First-principles data

Formula & Space group & Theory & γ_surf [J m⁻²] \\
\hline
(20-1) B-type scandium oxide surface & No. 12 & r²SCAN & 0.84 \\
(010) Hf15TcO32 surface & No. 8 & r²SCAN & 1.41 \\